Relaxed structures from a DFT study of interstitial O near the interface of amorphous Al2O3 on bixbyite In2O3(001)

They can include metastable forms and reference structures, such as a clean host or a free molecule. Learned potentials proposed many of the starting structures, and made any amorphous part.

A periodic cell (Al44In48O139, charge -2), relaxed in r2SCAN:
231
Lattice="10.1571 0 0 0 10.1571 0 0 0 26.5713" pbc="T T T"
O 6.516 4.059 0.086
O 1.961 4.495 0.231
O 3.902 9.449 0.303
In 2.686 7.755 0.965
In 7.897 2.692 1.121
In 0.107 4.943 1.1
In 0.221 9.824 1.067
In 5.297 0.565 1.234
In 2.727 2.786 1.213
In 7.619 7.757 1.153
In 5.373 5.448 1.277
O 9.335 1.237 2.057
O 1.228 6.425 2.129
O 6.317 9.098 2.11
O 4.221 4.029 2.198
O 4.024 6.784 2.337
O 9.092 8.652 2.45
O 1.737 9.155 2.372
O 3.655 1.326 2.452
O 8.764 4.131 2.465
O 6.817 6.348 2.518
O 6.528 1.741 2.582
O 1.386 3.636 2.643
In 7.828 0.117 3.345
In 2.691 5.202 3.361
In 10.058 2.644 3.7
In 4.948 2.68 3.739
In 0.48 7.734 3.654
In 5.534 7.788 3.712
In 2.689 0.141 3.965
In 7.816 5.226 4.059
O 8.819 1.262 4.814
O 6.487 3.689 4.782
O 9.114 6.793 4.808
O 3.98 8.699 4.75
O 6.802 9.174 4.838
O 1.433 1.686 4.852
O 3.689 4.072 4.92
O 1.709 6.301 4.866
O 4.174 1.274 5.074
O 9.257 4.021 5.219
O 6.335 6.425 5.223
O 1.234 9.079 5.156
In 0.162 0.474 6.211
In 7.847 2.712 6.204
In 5.235 4.89 6.245
In 2.654 7.711 6.179
In 7.734 7.785 6.218
In 0.167 5.528 6.255
In 2.876 2.512 6.413
In 5.124 10.044 6.367
O 6.606 1.285 7.003
O 1.31 3.988 7.218
O 4.107 6.421 7.152
O 9.194 9.089 7.163
O 6.807 4.078 7.539
O 1.561 1.197 7.609
O 9.14 1.756 7.645
O 8.711 6.34 7.551
O 1.303 6.765 7.644
O 6.383 8.742 7.635
O 3.496 8.964 7.582
O 4.168 1.252 7.717
O 4.055 3.836 7.739
In 7.787 0.174 8.365
In 2.669 5.25 8.443
In 5.494 2.576 8.693
In 4.835 7.758 8.727
In 0.502 2.693 8.773
In 9.962 7.783 8.755
In 2.823 0.265 9.034
In 7.738 5.214 9.074
O 6.402 6.817 9.833
O 6.79 1.261 9.922
O 9.113 3.668 9.884
O 1.326 8.766 9.895
O 8.72 9.218 9.924
O 1.696 4.154 10.03
O 3.622 6.385 9.985
O 4.057 1.858 10.223
O 6.351 4.051 10.294
O 9.174 6.44 10.329
O 4.113 9.181 10.319
O 1.28 1.386 10.379
In 7.755 2.711 11.243
In 7.714 7.801 11.242
In 0.125 4.899 11.299
In 5.244 5.594 11.258
In 2.687 7.865 11.27
In 0.142 10.008 11.259
In 5.204 0.547 11.355
In 2.639 2.712 11.43
O 4.138 4.085 12.245
O 6.288 9.141 12.249
O 1.229 6.447 12.348
O 9.191 1.378 12.374
O 8.742 4.12 12.646
O 6.794 6.385 12.607
O 9.091 8.779 12.621
O 6.446 1.821 12.676
O 4.021 6.926 12.688
O 1.677 9.204 12.685
O 1.353 3.695 12.828
O 3.6 1.338 12.98
In 7.7 0.136 13.41
In 2.748 5.325 13.395
In 0.388 7.765 13.774
In 9.971 2.737 13.913
In 4.922 2.77 13.863
In 5.518 7.776 13.914
In 7.872 5.333 14.135
In 2.555 0.062 14.308
O 3.888 4.351 14.859
O 8.922 7.003 14.881
O 6.978 8.997 14.893
O 4.148 9.031 15.05
O 1.048 1.423 15.112
O 6.713 3.588 15.088
O 8.669 1.137 15.215
O 5.764 1.273 15.253
O 9.331 4.177 15.349
O 6.139 6.197 15.271
O 2.104 6.296 15.265
O 1.088 8.906 15.467
Al 7.236 2.011 15.785
Al 7.981 8.082 15.947
Al 4.758 0.144 16.116
Al 10.115 0.19 16.102
Al 5.984 4.759 16.223
O 3.323 1.154 16.343
Al 3.043 4.96 16.299
O 1.603 3.883 16.434
Al 1.894 2.093 16.736
Al 0.055 4.797 16.715
Al 1.654 7.349 16.652
O 9.12 9.072 16.937
O 4.628 4.102 17.151
O 0.107 6.525 17.217
O 7.433 4.887 17.384
O 7.059 7.624 17.374
O 0.601 1.091 17.55
O 7.305 2.058 17.56
O 2.85 6.151 17.648
O 5.571 9.894 17.603
O 1.452 8.523 18.038
O 9.748 3.953 18.314
Al 7.982 3.492 18.387
Al 7.574 6.324 18.394
Al 9.853 8.133 18.361
O 2.432 2.777 18.487
Al 4.154 3.191 18.562
Al 5.844 8.3 18.584
Al 6.517 0.809 18.718
O 4.136 8.008 19.001
Al 0.746 0.702 19.276
O 5.01 1.811 19.386
Al 1.073 3.594 19.35
Al 3.352 6.225 19.399
O 6.19 6.586 19.395
Al 2.588 8.72 19.364
O 8.884 6.949 19.452
O 6.809 9.4 19.616
O 9.733 9.529 19.623
O 6.923 3.9 19.714
O 4.267 4.557 19.667
O 2.447 0.273 19.775
O 7.714 1.432 20.048
O 0.29 2.192 20.168
O 1.853 4.884 20.251
O 2.097 7.324 20.305
Al 5.937 5.305 20.588
Al 8.228 9.825 20.669
Al 3.935 1.01 20.772
Al 6.486 2.559 20.91
O 4.287 6.261 21.215
Al 8.561 6.777 21.254
Al 3.693 4.239 21.425
O 3.104 2.476 21.509
Al 9.257 2.261 21.557
Al 1.652 6.162 21.641
O 5.54 1.216 21.733
O 7.304 5.669 21.723
O 5.448 3.938 21.783
O 7.896 8.362 21.804
O 3.739 9.49 21.761
O 9.167 0.533 22.019
O 10.043 6.109 22
O 7.757 2.948 22.095
Al 3.988 7.716 22.196
O 0.145 3.385 22.493
O 2.493 4.675 22.683
Al 1.824 2.85 22.802
O 1.492 0.964 22.916
O 2.395 7.351 22.858
Al 6.936 4.232 23.082
Al 2.933 10.146 23.19
Al 0.009 0.071 23.398
Al 9.948 4.945 23.403
Al 6.948 8.282 23.352
Al 5.74 1.18 23.479
O 5.221 7.744 23.482
O 0.103 8.565 23.94
O 6.914 10.017 23.974
O 4.115 0.906 24.101
O 6.168 2.732 24.145
O 8.425 4.658 24.164
O 6.126 5.397 24.151
O 7.95 7.353 24.433
O 0.857 5.86 24.542
Al 1.754 7.702 24.548
O 1.667 3.139 24.575
O 2.49 9.351 24.641
O 9.504 1.058 24.768
Al 4.833 6.348 24.891
Al 2.336 4.864 25.128
O 4.116 4.574 25.268
Al 7.479 5.768 25.287
Al 7.941 0.356 25.372
O 3.137 6.798 25.428
Al 9.446 7.759 25.393
Al 0.486 2.251 25.57
Al 5.29 3.276 25.57
Al 3.243 0.468 25.74
O 6.017 6.731 26.276
O 0.887 8.052 26.299
O 8.618 9.145 26.291
O 4.243 2.008 26.391
O 1.612 1.163 26.496
O 6.951 1.197 26.485
O 9.599 3.233 26.531
O 8.796 6.335 26.539

A periodic cell (Al44In48O139, charge -2), relaxed in r2SCAN:
231
Lattice="10.1571 0 0 0 10.1571 0 0 0 26.5713" pbc="T T T"
O 6.517 4.06 0.086
O 1.961 4.495 0.231
O 3.902 9.45 0.303
In 2.686 7.755 0.965
In 7.897 2.692 1.121
In 0.107 4.943 1.1
In 0.221 9.824 1.067
In 5.297 0.565 1.233
In 2.727 2.786 1.213
In 7.619 7.758 1.153
In 5.374 5.449 1.277
O 9.335 1.237 2.057
O 1.228 6.425 2.129
O 6.317 9.098 2.11
O 4.221 4.029 2.198
O 4.024 6.784 2.337
O 9.092 8.653 2.449
O 1.737 9.155 2.372
O 3.655 1.327 2.452
O 8.764 4.131 2.465
O 6.817 6.348 2.518
O 6.528 1.741 2.582
O 1.386 3.636 2.643
In 7.828 0.117 3.345
In 2.691 5.203 3.361
In 10.059 2.644 3.699
In 4.948 2.68 3.739
In 0.48 7.734 3.654
In 5.534 7.788 3.712
In 2.689 0.141 3.965
In 7.816 5.226 4.059
O 8.82 1.263 4.813
O 6.487 3.689 4.782
O 9.114 6.793 4.808
O 3.98 8.699 4.75
O 6.802 9.174 4.838
O 1.433 1.686 4.852
O 3.689 4.072 4.92
O 1.71 6.301 4.866
O 4.175 1.274 5.074
O 9.258 4.021 5.219
O 6.335 6.426 5.223
O 1.234 9.08 5.155
In 0.163 0.474 6.211
In 7.847 2.713 6.204
In 5.235 4.891 6.244
In 2.655 7.711 6.179
In 7.734 7.786 6.218
In 0.167 5.528 6.255
In 2.876 2.512 6.413
In 5.124 10.045 6.367
O 6.606 1.285 7.003
O 1.31 3.988 7.218
O 4.107 6.421 7.152
O 9.194 9.09 7.163
O 6.807 4.078 7.539
O 1.561 1.197 7.609
O 9.14 1.756 7.645
O 8.712 6.34 7.551
O 1.304 6.765 7.644
O 6.383 8.742 7.635
O 3.496 8.964 7.582
O 4.168 1.253 7.717
O 4.055 3.836 7.739
In 7.787 0.174 8.365
In 2.669 5.25 8.442
In 5.494 2.576 8.693
In 4.836 7.758 8.727
In 0.502 2.693 8.773
In 9.963 7.783 8.755
In 2.823 0.266 9.034
In 7.739 5.214 9.074
O 6.403 6.817 9.833
O 6.79 1.261 9.922
O 9.113 3.669 9.884
O 1.326 8.766 9.895
O 8.72 9.218 9.924
O 1.697 4.154 10.03
O 3.622 6.385 9.985
O 4.058 1.858 10.223
O 6.351 4.051 10.294
O 9.175 6.44 10.329
O 4.113 9.182 10.319
O 1.28 1.386 10.379
In 7.756 2.711 11.243
In 7.715 7.802 11.242
In 0.126 4.899 11.299
In 5.244 5.595 11.258
In 2.688 7.865 11.27
In 0.142 10.008 11.259
In 5.204 0.547 11.355
In 2.64 2.712 11.43
O 4.138 4.085 12.245
O 6.288 9.141 12.249
O 1.23 6.447 12.348
O 9.191 1.378 12.373
O 8.742 4.12 12.646
O 6.794 6.385 12.607
O 9.091 8.779 12.621
O 6.447 1.821 12.676
O 4.022 6.927 12.688
O 1.677 9.205 12.685
O 1.354 3.696 12.828
O 3.6 1.338 12.98
In 7.7 0.136 13.41
In 2.749 5.326 13.395
In 0.388 7.766 13.773
In 9.971 2.737 13.913
In 4.923 2.771 13.863
In 5.519 7.777 13.914
In 7.872 5.333 14.135
In 2.555 0.062 14.308
O 3.889 4.351 14.859
O 8.922 7.004 14.881
O 6.978 8.997 14.893
O 4.148 9.031 15.049
O 1.049 1.423 15.112
O 6.713 3.588 15.087
O 8.669 1.137 15.215
O 5.764 1.273 15.253
O 9.331 4.177 15.349
O 6.14 6.197 15.271
O 2.104 6.297 15.265
O 1.089 8.906 15.467
Al 7.236 2.011 15.785
Al 7.981 8.082 15.947
Al 4.759 0.144 16.116
Al 10.115 0.191 16.102
Al 5.984 4.759 16.222
O 3.323 1.154 16.343
Al 3.044 4.961 16.299
O 1.603 3.883 16.434
Al 1.894 2.094 16.736
Al 0.055 4.797 16.715
Al 1.654 7.349 16.651
O 9.12 9.073 16.937
O 4.629 4.102 17.151
O 0.107 6.526 17.217
O 7.433 4.887 17.384
O 7.059 7.625 17.374
O 0.601 1.091 17.549
O 7.305 2.058 17.56
O 2.85 6.152 17.647
O 5.571 9.895 17.603
O 1.452 8.523 18.038
O 9.748 3.953 18.314
Al 7.982 3.492 18.387
Al 7.574 6.324 18.394
Al 9.853 8.133 18.361
O 2.432 2.777 18.487
Al 4.155 3.192 18.562
Al 5.844 8.3 18.584
Al 6.517 0.809 18.718
O 4.136 8.009 19.001
Al 0.746 0.703 19.276
O 5.01 1.812 19.386
Al 1.074 3.594 19.35
Al 3.352 6.225 19.399
O 6.19 6.586 19.395
Al 2.588 8.72 19.364
O 8.884 6.949 19.452
O 6.809 9.4 19.616
O 9.733 9.529 19.623
O 6.923 3.9 19.714
O 4.267 4.557 19.667
O 2.447 0.273 19.775
O 7.714 1.432 20.048
O 0.29 2.192 20.168
O 1.853 4.884 20.251
O 2.097 7.325 20.305
Al 5.938 5.305 20.588
Al 8.229 9.825 20.669
Al 3.935 1.01 20.772
Al 6.487 2.559 20.909
O 4.287 6.262 21.215
Al 8.561 6.777 21.254
Al 3.694 4.239 21.425
O 3.104 2.476 21.509
Al 9.257 2.261 21.556
Al 1.652 6.162 21.641
O 5.54 1.216 21.733
O 7.304 5.669 21.723
O 5.448 3.938 21.783
O 7.897 8.362 21.804
O 3.739 9.49 21.761
O 9.167 0.533 22.019
O 10.043 6.11 22
O 7.757 2.949 22.095
Al 3.988 7.716 22.196
O 0.145 3.385 22.493
O 2.493 4.676 22.683
Al 1.825 2.85 22.802
O 1.492 0.964 22.916
O 2.395 7.352 22.858
Al 6.936 4.233 23.082
Al 2.933 10.147 23.19
Al 0.01 0.071 23.398
Al 9.948 4.945 23.403
Al 6.948 8.283 23.352
Al 5.74 1.18 23.479
O 5.221 7.744 23.482
O 0.103 8.565 23.94
O 6.914 10.017 23.974
O 4.116 0.906 24.101
O 6.168 2.733 24.145
O 8.426 4.659 24.164
O 6.126 5.397 24.15
O 7.951 7.353 24.433
O 0.857 5.861 24.542
Al 1.754 7.702 24.548
O 1.667 3.139 24.575
O 2.49 9.351 24.641
O 9.505 1.058 24.768
Al 4.833 6.348 24.891
Al 2.336 4.864 25.128
O 4.117 4.574 25.268
Al 7.479 5.768 25.287
Al 7.941 0.356 25.372
O 3.137 6.798 25.428
Al 9.446 7.759 25.393
Al 0.486 2.251 25.57
Al 5.29 3.276 25.569
Al 3.243 0.468 25.74
O 6.017 6.731 26.276
O 0.888 8.053 26.299
O 8.619 9.146 26.291
O 4.244 2.009 26.391
O 1.612 1.163 26.495
O 6.951 1.198 26.485
O 9.6 3.233 26.531
O 8.796 6.335 26.539

A periodic cell (Al44In48O139), relaxed in r2SCAN:
231
Lattice="10.1571 0 0 0 10.1571 0 0 0 26.5713" pbc="T T T"
O 6.499 4.024 0.107
O 1.964 4.521 0.246
O 3.877 9.46 0.328
In 2.67 7.758 0.931
In 0.203 9.824 1.043
In 7.878 2.686 1.106
In 0.086 4.956 1.062
In 7.594 7.753 1.119
In 5.286 0.566 1.233
In 2.715 2.79 1.209
In 5.335 5.416 1.226
O 9.311 1.231 2.077
O 1.195 6.428 2.13
O 6.301 9.089 2.108
O 4.209 4.021 2.232
O 3.997 6.769 2.303
O 1.706 9.158 2.385
O 3.654 1.333 2.504
O 8.742 4.128 2.466
O 6.785 6.324 2.494
O 9.062 8.654 2.451
O 6.506 1.732 2.614
O 1.375 3.625 2.656
In 7.817 0.115 3.329
In 2.656 5.225 3.309
In 5.511 7.727 3.629
In 0.465 7.752 3.631
In 9.991 2.655 3.655
In 4.928 2.655 3.763
In 2.635 0.154 3.949
In 7.784 5.231 4.032
O 3.95 8.654 4.696
O 1.353 1.706 4.836
O 6.455 3.682 4.836
O 9.094 6.812 4.797
O 6.764 9.134 4.81
O 8.757 1.276 4.856
O 3.666 4.11 4.912
O 1.712 6.33 4.865
O 4.077 1.273 5.196
O 9.241 4.056 5.212
O 6.31 6.419 5.227
O 1.226 9.102 5.184
In 5.12 9.821 6.136
In 0.157 0.495 6.219
In 2.725 2.676 6.245
In 7.874 2.795 6.226
In 0.153 5.585 6.221
In 2.63 7.744 6.197
In 7.739 7.777 6.203
In 5.212 4.891 6.251
O 6.627 1.16 6.804
O 1.253 4.037 7.2
O 4.09 6.444 7.183
O 9.179 9.115 7.18
O 8.71 6.35 7.547
O 3.558 9.133 7.534
O 1.735 1.281 7.585
O 5.351 1.305 7.562
O 9.136 1.738 7.645
O 6.779 4.074 7.602
O 1.306 6.809 7.648
O 6.385 8.743 7.609
O 3.977 3.741 7.719
In 7.762 0.153 8.417
In 2.648 5.267 8.446
In 4.846 7.792 8.743
In 0.509 2.713 8.771
In 9.941 7.791 8.766
In 5.473 2.864 8.958
In 2.695 0.175 9.101
In 7.769 5.262 9.106
O 6.407 6.843 9.844
O 6.814 1.332 9.916
O 9.114 3.682 9.871
O 1.323 8.769 9.89
O 8.717 9.218 9.949
O 3.975 1.763 10.019
O 1.701 4.141 10.006
O 3.622 6.402 9.974
O 9.188 6.452 10.337
O 4.092 9.171 10.309
O 1.236 1.37 10.359
O 6.394 4.127 10.389
In 5.2 0.546 11.328
In 7.814 2.71 11.289
In 0.132 4.896 11.314
In 5.234 5.659 11.316
In 2.675 7.844 11.303
In 7.72 7.806 11.291
In 0.12 10.004 11.314
In 2.64 2.684 11.398
O 4.127 4.059 12.172
O 6.28 9.152 12.24
O 1.23 6.446 12.344
O 9.186 1.379 12.395
O 6.422 1.828 12.631
O 6.798 6.397 12.629
O 8.752 4.133 12.652
O 4.018 6.909 12.7
O 9.092 8.78 12.652
O 1.68 9.205 12.672
O 1.343 3.67 12.783
O 3.618 1.316 12.878
In 7.67 0.144 13.443
In 2.728 5.291 13.389
In 0.398 7.752 13.81
In 9.982 2.74 13.945
In 4.923 2.755 13.86
In 5.512 7.765 13.954
In 7.868 5.325 14.162
In 2.563 0.073 14.3
O 3.82 4.268 14.816
O 8.918 6.996 14.884
O 6.981 8.975 14.899
O 4.154 9.044 15.025
O 1.063 1.422 15.096
O 6.714 3.58 15.088
O 8.68 1.138 15.211
O 5.8 1.246 15.204
O 2.128 6.301 15.247
O 6.1 6.157 15.266
O 9.334 4.179 15.354
O 1.105 8.914 15.455
Al 7.247 2.01 15.792
Al 8.003 8.087 15.962
Al 4.779 0.146 16.101
Al 10.137 0.186 16.105
O 3.346 1.174 16.283
Al 6.027 4.747 16.264
Al 3.057 4.941 16.287
O 1.602 3.882 16.424
Al 1.915 2.1 16.737
Al 0.058 4.788 16.735
Al 1.681 7.325 16.668
O 9.138 9.074 16.937
O 4.631 4.094 17.123
O 0.123 6.52 17.21
O 7.466 4.878 17.395
O 7.067 7.607 17.365
O 0.627 1.089 17.542
O 7.304 2.065 17.557
O 2.869 6.139 17.636
O 5.585 9.898 17.588
O 1.469 8.52 18.027
O 9.768 3.946 18.328
Al 8.004 3.474 18.416
Al 7.59 6.32 18.406
Al 9.873 8.133 18.367
O 2.451 2.781 18.475
Al 4.172 3.2 18.56
Al 5.859 8.3 18.579
Al 6.521 0.813 18.718
O 4.148 8.011 18.987
Al 0.759 0.703 19.277
O 5.017 1.815 19.378
Al 1.097 3.586 19.366
Al 3.397 6.241 19.39
O 6.2 6.589 19.395
Al 2.599 8.72 19.361
O 8.901 6.95 19.453
O 6.822 9.404 19.605
O 9.747 9.53 19.619
O 6.931 3.909 19.719
O 4.286 4.569 19.654
O 2.46 0.273 19.768
O 7.724 1.445 20.034
O 0.304 2.188 20.174
O 1.885 4.853 20.293
O 2.108 7.311 20.285
Al 5.944 5.31 20.595
Al 8.239 9.831 20.662
Al 3.94 1.015 20.769
Al 6.493 2.564 20.91
O 4.297 6.269 21.21
Al 8.57 6.78 21.255
Al 3.684 4.244 21.417
O 3.107 2.476 21.512
Al 9.27 2.266 21.564
Al 1.663 6.164 21.634
O 5.545 1.217 21.726
O 7.31 5.676 21.732
O 5.448 3.941 21.782
O 7.903 8.367 21.798
O 3.744 9.493 21.764
O 9.17 0.536 22.018
O 10.054 6.113 21.999
O 7.765 2.949 22.097
Al 3.996 7.721 22.193
O 0.158 3.387 22.506
O 2.519 4.676 22.725
Al 1.838 2.853 22.817
O 2.4 7.354 22.849
O 1.495 0.97 22.933
Al 6.938 4.232 23.076
Al 2.936 10.151 23.191
Al 6.949 8.287 23.338
Al 0.01 0.073 23.394
Al 9.954 4.951 23.398
Al 5.737 1.179 23.471
O 5.224 7.739 23.487
O 0.11 8.566 23.941
O 6.908 10.015 23.973
O 4.115 0.913 24.111
O 6.171 2.724 24.152
O 8.431 4.661 24.164
O 6.122 5.386 24.157
O 7.952 7.361 24.428
Al 1.756 7.702 24.527
O 1.675 3.138 24.598
O 0.851 5.873 24.554
O 2.494 9.349 24.645
O 9.5 1.052 24.775
Al 4.837 6.361 24.879
Al 2.341 4.867 25.124
O 4.125 4.586 25.325
Al 7.488 5.781 25.258
Al 7.932 0.35 25.365
O 3.138 6.806 25.423
Al 9.453 7.758 25.38
Al 0.479 2.246 25.566
Al 5.284 3.264 25.566
Al 3.234 0.467 25.738
O 6.025 6.733 26.276
O 0.881 8.064 26.309
O 8.616 9.14 26.29
O 4.233 2.003 26.414
O 1.6 1.163 26.516
O 6.949 1.171 26.507
O 9.598 3.219 26.547
O 8.793 6.332 26.534

A periodic cell (Al44In48O139), relaxed in r2SCAN:
231
Lattice="10.1571 0 0 0 10.1571 0 0 0 26.5713" pbc="T T T"
O 6.493 4.074 0.098
O 1.944 4.531 0.243
O 3.874 9.501 0.351
In 2.675 7.787 0.932
In 7.887 2.712 1.066
In 0.077 4.983 1.062
In 7.601 7.785 1.136
In 0.2 9.843 1.054
In 5.279 0.603 1.25
In 2.661 2.794 1.217
In 5.342 5.502 1.208
O 9.315 1.251 2.081
O 4.161 4.107 2.132
O 1.196 6.458 2.126
O 6.305 9.131 2.14
O 4.005 6.828 2.325
O 1.714 9.177 2.392
O 6.545 1.8 2.532
O 8.74 4.157 2.454
O 6.791 6.359 2.509
O 9.073 8.671 2.46
O 3.632 1.399 2.568
O 1.354 3.659 2.67
In 7.804 0.136 3.324
In 2.642 5.269 3.292
In 5.001 2.854 3.588
In 0.479 7.769 3.643
In 9.954 2.687 3.669
In 5.535 7.766 3.679
In 2.639 0.141 3.964
In 7.813 5.246 4.048
O 1.311 1.716 4.823
O 6.478 3.744 4.798
O 9.131 6.798 4.798
O 4.017 8.709 4.772
O 5.086 1.232 4.873
O 8.714 1.269 4.862
O 3.671 4.098 4.862
O 1.741 6.345 4.88
O 6.872 9.109 4.86
O 6.322 6.437 5.248
O 1.247 9.105 5.199
O 9.208 4.019 5.26
O 3.786 1.129 5.595
In 0.144 0.493 6.222
In 7.73 2.661 6.216
In 2.591 2.794 6.221
In 5.224 4.891 6.239
In 0.155 5.579 6.22
In 7.796 7.74 6.229
In 2.679 7.77 6.22
In 5.322 9.811 6.285
O 1.23 4.063 7.243
O 4.099 6.416 7.206
O 9.207 9.105 7.197
O 6.343 1.298 7.261
O 1.702 1.279 7.587
O 9.105 1.723 7.635
O 6.785 4.092 7.557
O 8.745 6.327 7.566
O 1.344 6.811 7.647
O 3.667 9.145 7.585
O 4.008 3.656 7.659
O 6.467 8.669 7.69
In 7.779 0.155 8.445
In 2.682 5.238 8.457
In 0.484 2.675 8.785
In 5.557 2.672 8.781
In 4.864 7.753 8.793
In 9.962 7.765 8.779
In 2.683 0.152 9.1
In 7.765 5.216 9.098
O 4.01 1.716 9.937
O 9.108 3.643 9.883
O 6.42 6.789 9.864
O 1.338 8.744 9.9
O 6.795 1.258 9.985
O 1.71 4.107 9.993
O 3.632 6.359 9.99
O 8.736 9.19 9.96
O 6.358 4.038 10.306
O 9.193 6.414 10.337
O 4.09 9.138 10.34
O 1.25 1.343 10.368
In 5.193 0.517 11.346
In 7.775 2.695 11.299
In 0.135 4.861 11.312
In 5.254 5.58 11.304
In 2.684 7.812 11.32
In 7.731 7.771 11.297
In 0.126 9.978 11.326
In 2.675 2.662 11.357
O 4.135 4.014 12.181
O 6.285 9.114 12.247
O 1.23 6.416 12.345
O 9.178 1.355 12.39
O 6.802 6.349 12.623
O 6.418 1.801 12.664
O 8.746 4.106 12.651
O 4.029 6.859 12.699
O 9.097 8.749 12.661
O 1.681 9.173 12.682
O 1.351 3.633 12.76
O 3.618 1.289 12.857
In 7.675 0.116 13.442
In 2.726 5.257 13.384
In 0.403 7.719 13.819
In 4.914 2.725 13.876
In 9.983 2.718 13.931
In 5.512 7.739 13.944
In 7.868 5.301 14.166
In 2.56 0.054 14.299
O 3.807 4.24 14.82
O 8.913 6.976 14.89
O 6.974 8.958 14.901
O 4.154 9.027 15.019
O 1.061 1.406 15.091
O 6.712 3.566 15.097
O 8.678 1.121 15.213
O 5.793 1.234 15.223
O 2.119 6.287 15.242
O 9.338 4.16 15.347
O 6.096 6.142 15.267
O 1.103 8.897 15.46
Al 7.247 1.994 15.795
Al 7.999 8.072 15.963
Al 4.773 0.125 16.105
Al 10.133 0.173 16.105
O 3.338 1.155 16.279
Al 6.028 4.737 16.269
Al 3.051 4.931 16.286
O 1.598 3.87 16.427
Al 1.913 2.089 16.734
Al 0.054 4.778 16.729
Al 1.676 7.316 16.665
O 9.135 9.062 16.938
O 4.628 4.089 17.124
O 0.12 6.509 17.21
O 7.466 4.872 17.398
O 7.063 7.599 17.368
O 0.625 1.081 17.541
O 7.304 2.055 17.561
O 2.861 6.132 17.633
O 5.576 9.888 17.596
O 1.468 8.509 18.029
O 9.765 3.938 18.325
Al 8.002 3.467 18.418
Al 7.592 6.315 18.408
Al 9.871 8.129 18.368
O 2.45 2.774 18.475
Al 4.17 3.198 18.562
Al 5.857 8.293 18.585
Al 6.515 0.809 18.72
O 4.145 7.999 18.99
Al 0.758 0.704 19.277
O 5.015 1.813 19.38
Al 1.095 3.588 19.359
Al 3.371 6.228 19.392
O 6.207 6.59 19.403
Al 2.6 8.72 19.358
O 8.903 6.948 19.454
O 6.822 9.403 19.607
O 9.746 9.53 19.617
O 6.932 3.907 19.723
O 4.286 4.567 19.655
O 2.46 0.272 19.766
O 7.723 1.446 20.04
O 0.305 2.191 20.175
O 1.881 4.872 20.268
O 2.109 7.323 20.3
Al 5.945 5.311 20.596
Al 8.24 9.832 20.662
Al 3.935 1.019 20.771
Al 6.491 2.566 20.915
O 4.291 6.265 21.215
Al 8.569 6.782 21.255
Al 3.689 4.251 21.419
O 3.104 2.485 21.508
Al 9.263 2.27 21.561
Al 1.662 6.169 21.64
O 5.538 1.227 21.733
O 7.311 5.676 21.734
O 5.448 3.946 21.786
O 7.904 8.37 21.796
O 3.741 9.504 21.77
O 9.173 0.539 22.016
O 10.053 6.119 22.001
O 7.758 2.949 22.108
Al 3.989 7.729 22.183
O 0.15 3.393 22.505
O 2.503 4.684 22.705
Al 1.832 2.862 22.808
O 1.497 0.978 22.936
O 2.402 7.36 22.86
Al 6.934 4.242 23.082
Al 2.941 0.005 23.2
Al 6.948 8.297 23.334
Al 0.012 0.081 23.392
Al 9.951 4.96 23.4
Al 5.737 1.198 23.477
O 5.22 7.753 23.478
O 0.115 8.578 23.945
O 6.907 10.027 23.963
O 4.115 0.931 24.122
O 6.159 2.748 24.159
O 8.428 4.674 24.169
O 6.122 5.409 24.157
O 7.955 7.378 24.425
Al 1.757 7.719 24.535
O 1.675 3.148 24.59
O 0.853 5.883 24.555
O 2.497 9.367 24.658
O 9.497 1.061 24.77
Al 4.831 6.387 24.865
Al 2.329 4.875 25.128
O 4.112 4.612 25.299
Al 7.486 5.799 25.259
Al 7.926 0.361 25.358
O 3.14 6.838 25.443
Al 9.449 7.778 25.385
Al 0.474 2.258 25.553
Al 5.27 3.295 25.572
Al 3.235 0.493 25.744
O 6.024 6.786 26.26
O 0.875 8.085 26.317
O 8.609 9.159 26.296
O 4.218 2.034 26.434
O 1.593 1.181 26.517
O 6.933 1.192 26.479
O 9.602 3.241 26.532
O 8.787 6.355 26.539
